Simulation summary

Compound, Space group, Case, Method, Remark, Result
Ga2O3 in the amorphous state, -, "O atom (neighbours Ga at 1.85 Å (which has 4 O), Ga at 1.89 Å (5 O), Ga at 1.92 Å (5 O)), quenched structure 6, no defects, broadening of 1 eV, energy axis shifted so the ZnO peak matches experiment", r²SCAN with half a core hole, not checked against measurements; a learned potential made the glass, "σ_peak (O K-edge absorption, 1st of 4 peaks) 0.90 Mb; maximum cross-section σ_max of O K-edge absorption peak 2 of 4 0.85 Mb; σ_abs at the 3rd of 4 O K-edge peaks 1.14 Mb; absolute height of the 4th of 4 oxygen K-edge XAS peaks 0.52 Mb"
zinc-blende gallium monoarsenide, No. 216, "O_As–Si_Ga pair, charge +2, Cs symmetry, local vibrational mode: the 2nd highest of 4", r2SCAN meta-GGA, -, kinetic energy distribution (KED) fraction for the Si atom in the defect 0.80; kinetic energy distribution (KED) fraction for the O atom in the defect 0.07; fraction of the mode's kinetic energy on an As atom 2.40 Å from the defect's Si (larger fraction of 2 such atoms) 0.06; fraction of the mode's kinetic energy on an As atom 2.40 Å from the defect's Si (smaller fraction of 2 such atoms) 0.05; vibration angle of the defect's Si atom from a ⟨110⟩ direction 6 deg
amorphous SiO2 surface model (OH coverage = 4.1 nm⁻²), -, "band of the symmetric C-H stretch of CH3 bonded to N (one mode per cell) at the reacting site after the step (O)2Hf(NEtMe)2* + H2O → (O)2Hf(NEtMe)(OH)* + HNEtMe (earlier: Hf(NEtMe)4 binds at O-H and loses NEtMe as HNEtMe, then the grafted group loses NEtMe as HNEtMe to another O-H), lateral cell size 1.5 nm²", DFT (PBEsol), "not checked against measurements; one small patch, and a learned potential made the glass; the product may have lower forms; rough, from few k-points", in-plane IR intensity per cell (x + y) 61 km/mol
alpha-germanium, -, "C_Ge–N_Ge pair, M_tot = 1 μ_B at q = 0, M_tot = 0 μ_B at q = -1", DD-r²SCAN, "such barriers missed their lab check, and real ones can be far lower", "classical barrier to electron trapping by the defect in charge state 0, from configuration-coordinate curves 0.21 eV; Marcus barrier height for electron trapping at the defect with charge 0 0.14 eV; Marcus barrier for hole capture in charge state -1 0.11 eV"
clean (110) surface of InP, -, "Al atom (in C2H6Al; bonded to 2 C, and to 2 P of the surface) of the adsorbed product of the step AlMe3 → AlMe2* + Me*, adsorbed at a surface density of 0.68 × 10¹⁴ per cm²", r²SCAN+rVV10, the product may have lower forms, shortest Al-C bond distance 1.95 angstrom; longest Al–C bond length 1.98 angstrom; min. Al-P bond length (to surface) 2.48 angstrom; length of the longest bond from aluminum to surface phosphorus 2.59 angstrom; height above the topmost non-hydrogen atom of the adsorbate-free surface 1.3 angstrom
"In-Ga-Zn oxide (amorphous, 1:2:1 metal atomic ratio)", -, "O atom (bonded to 2 Ga; to 1 In and 2 Ga without the defect; 1.99 Å from the defect) at interstitial H (charge -1; as a hydroxyl; nearest metals Zn at 2.5 Å, Ga at 2.5 Å, Ga at 2.6 Å, Zn at 2.9 Å and Ga at 3.1 Å)", r2SCAN meta-GGA, "such values missed their lab check; a learned potential made the glass; it may ionize in a larger cell; metals trap two of the electrons, and in HSE06 such forms are almost never as stable as charge +1; includes a lasting rearrangement of the glass", ¹⁷O QCC (C_Q) -5.91 MHz; electric field gradient asymmetry parameter 0.17
single-layer MoS2 with one upper-sublayer S vacancy per 16 upper-sublayer S atoms, -, "etch step CF3I(g) → I and CF3, at the surface (CF3I breaking its C-I bond), periodic slab with a lateral area of 1.40 nm²", rev-vdW-DF2//r²SCAN+rVV10, not checked against measurements, reactant adsorption energy (negative if bound) -0.36 eV; energy of the product state with respect to the non-interacting reactants -0.22 eV
gaseous CoEt(CO)4, -, name: tetracarbonyl(ethyl)cobalt, binary-encounter-Bethe (BEB) theory on G0W0 levels//ωB97X-D3(BJ), not checked against measurements, "k_ion (Maxwellian electrons, k_BT = 2 eV) 4.8e-16 m³/s; k_ion (Maxwellian electrons, k_BT = 3 eV) 3.5e-15 m³/s; k_ion (Maxwellian electrons, k_BT = 5 eV) 2.2e-14 m³/s; k_ion (Maxwellian electrons, k_BT = 10 eV) 1.3e-13 m³/s"
a-Al2O3 with W(110) top and bottom electrodes, -, W atom (bonded to 2 Al at 2.56 to 2.61 Å and 10 W at 2.64 to 3.25 Å; in the electrode's outer plane) in a stack, LAK ΔSCF on r²SCAN geometries, "atoms' shifts narrowly missed their lab check; one small model of the interface; the stack has a lower, rebuilt form", "W 4f7/2 XPS peak position in binding energy (E_F = 0, calibrated to one measured peak) 30.52 eV; ΔBE (W 4f, vs. electrode-interior mean) -0.66 eV"
theta-aluminum(III) oxide, -, "Si_Al defect, charge 0, spin 1/2, on the Al site with 4 O at a mean 1.77 Å, about C1 symmetry, nucleus: O with 1 Si at 1.70 Å and 2 Al at 1.82 to 1.83 Å, 1.7 Å from the atom with the most spin", HSE06 hybrid DFT, this charge is never the stable one, oxygen-17 hyperfine interaction tensor eigenvalue closest to zero -154 MHz; oxygen-17 hyperfine interaction tensor eigenvalue with the middle absolute value -156 MHz; principal component of A(¹⁷O) with the largest absolute value -199 MHz; core-polarization contribution to the ¹⁷O isotropic hyperfine coupling constant 8.90 MHz
amorphous InGaZnO4 with an amorphous Al2O3 overlayer, -, added F atom (bonded to 1 Al at 1.73 Å and 1 In at 2.30 Å with an angle of 117°; 2.3 Å into the amorphous Al2O3 from the interface) at an O vacancy with added F (charge +1; 2.3 Å into the amorphous Al2O3 from the interface) in a stack, PBEsol ΔSCF on HSE06 geometries, atoms' shifts narrowly missed their lab check; one small model of the interface, "core-level F 1s binding energy (on a scale that puts the mean O 1s line of the amorphous Al2O3 at 531 eV, calibrated to one measured line of each element) 685.82 eV"
amorphous ZrO2 on amorphous Al2O3, -, Zr atom (bonded to 1 H at 1.97 Å and 6 O at 2.04 to 2.25 Å; bonded to the added H; 2.9 Å into the amorphous ZrO2 from the interface) at interstitial H (charge -1; 2.0 Å into the amorphous ZrO2 from the interface) in a stack, HSE06 hybrid DFT, one small model of the interface, q_IAO(Zr) in the ground state 1.52 e